Compound  Symmetry  Case  Functional  Remark  Result
SbNiF6  R-3  -  WC  doubtful: it relaxed to a cell whose proportions differ from the given one's by over 8%  N(E) within ~0.2 eV of E_F 0.681 states/eV per atom; spin polarization around the Fermi energy -91.97 %; highest spin moment of any atom 1.351 μB
A15 V3Ge  -  shear strain of +1.8% between the [110] and [001] directions  r2SCAN+D3(BJ)-ATM  -  N(E) within ~0.2 eV of E_F 1.398 states/eV per atom; E(ε) − E(0) 0.492 meV/atom; shear stress σ_s 0.841 GPa
Pb3BiO6  R-3  -  SCAN  -  N(E) within ~0.2 eV of E_F 0.112 states/eV per atom
Te3Se4  C2/m  at a pressure of 3 GPa  PBEsol+D3  -  N(E) within ~0.2 eV of E_F 0.204 states/eV per atom
HfTe2 (hafnium(IV) telluride)  P6_3mc  biaxial ε_∥ = +1.6%, (0001) plane  rev-vdW-DF2  -  N(E) within ~0.2 eV of E_F 0.276 states/eV per atom; E(ε) − E(0) 3.307 meV/atom; mean in-plane stress σ_∥ (positive = tensile) 1.152 GPa
SrNiPdSi  R3m  -  DFT (LDA)  -  N(E) within ~0.2 eV of E_F 0.557 states/eV per atom; average band velocity magnitude at E_F 5.750 10⁵ m/s
TiMo2Pt2Al4  C222  at 4 GPa  optPBE-vdW  -  N(E) within ~0.2 eV of E_F 0.852 states/eV per atom
Sc2AgGa2  P4/mbm  -  BEEF-vdW  -  N(E) within ~0.2 eV of E_F 0.694 states/eV per atom